DFT results

Compound, Symmetry, Case, Theory, Shortest Zn···Zn pair distance d_min [Å]
Th4Al7Zn intermetallic, "C222_1, orthorhombic", middle pair, r²SCAN, 4.914